Simulation summary

compound  symmetry  case  method  remark  result
amorphous In-Ga-Zn oxide (In:Ga:Zn = 5:1:6)  -  In atom (neighbours O at 2.04, 2.09, 2.14, 2.16 and 2.29 Å; nearest metal In at 3.07 Å; 2.15 Å from the defect) at an O vacancy (charge +2; the missing O was bonded to 3 In; nearest metals In at 2.1 Å, In at 2.3 Å, In at 2.4 Å, In at 3.0 Å and In at 3.2 Å)  LAK ΔSCF on r2SCAN geometries  not checked against measurements; a learned potential made the glass; without the cell's charged background, about 0.2 eV higher per unit of positive charge  EB(In 3d) − ⟨EB(In 3d, defect-free film)⟩ 0.18 eV
bare MgO(100)  -  one impact of a neutral 25 eV H atom, incident along the normal, on a line that passes 1.09 Å from O at the top and 1.11 Å from Mg at the top, slab at 0 K, depths below the host's highest atom, negative above it  r2SCAN molecular dynamics  one trajectory, not a mean  kinetic energy carried by the projectile 5.8 fs into the trajectory 22.39 eV; kinetic energy carried by the projectile 6.7 fs into the trajectory 19.20 eV; kinetic energy carried by the projectile 13.2 fs into the trajectory 20.78 eV; kinetic energy carried by the projectile 18.4 fs into the trajectory 6.27 eV; kinetic energy carried by the projectile 20.2 fs into the trajectory 17.93 eV; kinetic energy carried by the projectile 27.8 fs into the trajectory 17.83 eV
uncovered (110) face of tantalum  -  Cl atom (bonded to 3 Ta of the surface) of reacted TaCl5 (split into Cl3Ta (on Ta) and 2 × Cl (on Ta)), areal coverage of 0.81 per square nanometer  RPBE ΔSCF on r2SCAN+rVV10 geometries  not checked against measurements; other products may be lower  ΔEB(Cl 2p3/2) + Φ(adsorbate-free surface), relative to the average over 5 Cl bonded to Ta in gaseous TaCl₅ -1.49 eV
ordered Hf₀.₅Zr₀.₅O₂  Pc  Si–W defect pair (Si_Hf–W_Hf), polar orthorhombic phase, Hf and Zr in alternate (001) planes, charge -1, spin 3/2, about C1 symmetry, nucleus: O with 1 Si at 1.67 Å and 2 Zr at 2.16 to 2.32 Å, 3.15 Å from the atom with the most spin  HSE06  -  ¹⁷O principal hyperfine coupling constant (smallest in magnitude) -4.11 MHz; intermediate-magnitude principal value of the ¹⁷O hyperfine tensor -4.18 MHz; ¹⁷O HFC principal value Aii (greatest in magnitude) -7.11 MHz; core-polarization contribution to the ¹⁷O isotropic hyperfine coupling constant 0.55 MHz
the gas-phase dissociative ionization e⁻ + ZrCl4(OH2) → ZrCl4 + H2O⁺ + 2 e⁻  -  -  CCSD(T)//ωB97X-D3(BJ)  not checked against measurements  thermodynamic threshold (T = 0 K) 13.16 eV
zinc-blende gallium arsenide  -  Pt interstitial (Ptᵢ), minimum-energy configuration at every charge state  HSE06  -  lowest principal value of the defect elastic dipole, q = +1, Fermi energy at the valence-band maximum (expansion positive) 7.2 eV; middle eigenvalue of the elastic dipole tensor, charge state +1, EF at the valence band maximum (positive for lattice expansion) 8.9 eV; elastic dipole tensor, max. principal value (q = +1, EF at VBM, > 0 for expansion) 11.7 eV
B1 lead(II) sulfide  -  substitutional Cr on the Pb site (Cr_Pb)  HSE06  a further charge may be stable; this method missed its lab check  highest stable charge state 1 e; lowest stable charge state 0.00 e
amorphous In-Ga-Zn oxide (In:Ga:Zn = 2:1:2)  -  In atom (with a share of the trapped electrons; neighbours O at 2.17, 2.20 and 2.42 Å; nearest metal Ga at 3.08 Å; 2.93 Å from the defect) at interstitial H (charge -1; as a hydroxyl; nearest metals In at 2.6 Å, In at 2.6 Å, Zn at 2.8 Å, In at 2.9 Å and Zn at 3.1 Å)  r²SCAN  not checked against measurements; a learned potential made the glass; it may ionize in a larger cell; metals trap two of the electrons, and in HSE06 such forms are almost never as stable as charge +1; without the cell's charged background, about 0.2 eV higher per unit of positive charge; with the core hole its sign may differ  In 1s binding energy shift in the initial-state approximation, relative to the In mean in the pristine film 0.09 eV; defect-induced initial-state shift in the In 1s binding energy of the same atom -0.07 eV